At the HSE level, wurtzite GaAs (P63mc) (carriers: electrons, level: amset-hse06, length: 16, thickness: 5, oxide: 1, gates: 2, supply: 0.7, off: -8, states mass: 0.28) shows an electron mobility along the channel of 2920 cm² V⁻¹ s⁻¹ and a polar optical phonon scattering rate of channel electrons of 5.5 per ps.